{"compound": "Hf5Ge4", "space_group": "Pnma", "system": "H interstitial (H_i)", "method": "DFT (r2SCAN)", "H–host binding energy for a single guest atom [eV]": 0.14, "effective volume of one added hydrogen atom [Å3]": 0.5, "ΔM_tot of the cell on adding one H atom [μB]": 0.00}